First-principles data

Formula & System & Functional & Remark & Result \\
\hline
(101) face of alpha-cristobalite SiO$_2$ carrying 4.9 hydroxyls per square nanometre as single silanols & surface O atom (bonded to Si, and to Zr of the adsorbate; 0.3 Å below the adsorbate-free surface's top heavy atom) beside the adsorbed product of the step O-Zr(NEtMe)3* + H2O → O-Zr(NEtMe)2(OH)* + HNEtMe (earlier: Zr(NEtMe)4 binds at O-H and loses NEtMe as HNEtMe), adsorption density 0.61 nm⁻² & PBEsol ΔSCF on r²SCAN+rVV10 geometries & its lab check passed, but had no case like this; the product may have lower forms & O 1s core ionization energy (relative to the vacuum level of the surface with no adsorbate, calibrated using one experimental peak) 536.28 eV; XPS chemical shift of O 1s from the substrate component -1.66 eV \\
(111) surface of iridium with 25% of its fcc hollows occupied by oxygen in a 2×2 superstructure & surface O atom (bonded to H and 2 Ir; donating an H bond to O; 0.4 Å above the adsorbate-free surface's top heavy atom) beside reacted CF3COOH (split into C2F3O2 (on Ir) and H (on O)), adsorption density 0.98 nm⁻² & r²SCAN ΔSCF on r²SCAN+rVV10 geometries & its lab check passed, but had no case like this; other products may be lower & O 1s XPS peak position on a Fermi-referenced binding-energy scale calibrated with one measured line 530.57 eV \\